First-principles data

We ran rVV10 on GaAuSeS in C2, monoclinic and found that its enthalpy of mixing ΔH_mix from the I-42m end members AuGaSe2 and AuGaS2 is -3.007 meV per atom.